Computed values

We ran RPA@r2SCAN on ZnAl$_2$GeN$_4$ (space group I-42m) (remark: doubtful: it includes the strain energy of another functional's geometry) and found that its formation enthalpy is -0.96 eV/atom.

We ran r2SCAN meta-GGA on nickel niobium germanide (NiNbGe$_2$) (space group P4/nmm) (ferromagnetic (100) planes stacked antiferromagnetically) (remark: doubtful: it includes the strain energy of another functional's geometry) and found that its E − E(FM start) is 31.19 meV per Ni atom.

We ran HSE06 hybrid DFT on iron palladium selenide (FePd$_2$Se$_2$) (space group Ibam) (uniaxial strain ∥ [010]: -2.4%) and found that its total magnetic moment per atom is 0.44 μB/atom.

When Cs2LiMnCl6 (space group Fm-3m) is calculated with WC, the density of electronic states g(E) within roughly 0.2 eV on either side of the Fermi level is 0.342 states/eV per atom, the spin polarization near the Fermi level is 100 % and the highest spin moment of any atom is 3.697 μB.

When PbCd2STe2 (space group Imm2) (+1.5% biaxial strain in the (001) plane) is calculated with HSE06 hybrid DFT, the average volume per atom is 35.6 A^3/atom.

We ran WC on cubic perovskite KNbO$_3$ (P = 16 GPa) and found that its average electron effective mass is 0.36 m0.

We ran GGA-PBEsol on lanthanum silver gold germanide (La$_4$AgAuGe$_4$) (space group Cm) and found that its density of electronic states g(E) within roughly 0.2 eV on either side of the Fermi level is 0.713 states/eV per atom.

We ran PET-OMat-S (machine-learned potential) on intermetallic LaGa$_6$Al (space group P4/mmm) (uniaxial strain ∥ [110]: +3%) and found that its average volume per atom is 20.7 A^3/atom.

We ran PET-OMAD-S (machine-learned potential) on intermetallic HfTaAl (space group P6$_3$/mmc) (keeping the TiTaAl lattice) and found that its C44 is 64.75 GPa, its Poisson's ratio from the Hill-averaged bulk and shear moduli is 0.314, its polycrystalline longitudinal sound velocity is 4.785 km s⁻¹, its isotropic aggregate V$_S$ is 2.493 km s⁻¹ and its Debye temperature Θ$_D$ from the average sound velocity is 327.2 K.

When niobium cobalt silicide (NbCo$_2$Si) (space group Fm-3m) is calculated with vdW-DF2, the average volume per atom is 13.4 A^3/atom.

We ran GGA-PBEsol on InGa$_6$As$_6$Sb (space group R3m) (P = 6 GPa) and found that its calculated energy band gap is 0.00 eV.

When CrRu3 (space group Pm-3m) is calculated with GW (G0W0 from PBE), the calculated energy band gap is 0.00 eV.

When lanthanum nickel antimonide (LaNi$_4$Sb$_2$) (space group R-3m) is calculated with MACE-MPA-0 (machine-learned potential), the average volume per atom is 17.8 A^3/atom.

When Pt5Ag3 (space group R-3m) is calculated with MACE-MPA-0 (machine-learned potential), the formation enthalpy is -0.01 eV/atom.

We ran HSE06+BSE on Cu$_2$BiSbS$_2$F$_4$ (space group Amm2) and found that its reflectivity R(λ = 589 nm) is 19.66 % and its n(589 nm) is 2.593.

We ran SG4 on Sn3Ge5Pb6 (space group Cm) (remark: doubtful: it includes the strain energy of another functional's geometry) and found that its formation enthalpy is 0.25 eV/atom.

When Ti$_2$FeIr$_2$CuGa$_2$ (space group P-4m2) ((001) biaxial strain, ε = -0.5%) is calculated with GGA-PBEsol, the total magnetic moment per atom is 0.11 μB/atom.

We ran vdW-DF-cx on intermetallic LuAu$_2$ (space group P6/mmm) (uniaxial strain ∥ [0001]: +1.2%) (remark: without LO-TO splitting) and found that its highest-frequency Γ mode without LO–TO splitting is 167 cm^-1.

When intermetallic FeAu$_2$In (space group Pmmm) is calculated with PBEsol+SOC, the density of electronic states g(E) within roughly 0.4 eV on either side of the Fermi level is 0.725 states/eV per atom, the highest spin moment of any atom is 2.594 μB and the highest atom-resolved orbital moment m$_L$ in absolute value is 0.048 μB.

When cadmium mercury selenide (Cd$_4$HgSe$_5$) (space group I-4) is calculated with MACE-MPA-0 (machine-learned potential), the bulk modulus B$_0$ is 39 GPa.

When SbAlCl$_6$ (space group C2/m) ((010) biaxial strain, ε = +1%) is calculated with GW (G0W0 from r2SCAN), the calculated E$_g$^dir is 6.146 eV.

When Ag$_2$B$_2$S$_2$TeSe (space group C2) is calculated with HSE06 hybrid DFT, the crystallographic density D$_x$ is 5.699 g/cm^3, the average distance from each atom to its closest neighbor is 2.150 angstrom, the lattice constant a is 10.33 angstrom, the cell parameter along the b axis is 5.489 angstrom, the lattice parameter c is 6.100 angstrom and the lattice parameter β (conventional cell) is 121.1 degrees.

We ran GGA-PBEsol on lanthanum silver bismuth sulfide (LaAg$_2$BiS$_4$) (space group P2/m) and found that its average volume per atom is 21.6 A^3/atom.

When intermetallic Ta$_7$Fe (space group I4/mmm) is calculated with GGA-PBEsol, the average volume per atom is 16.6 A^3/atom.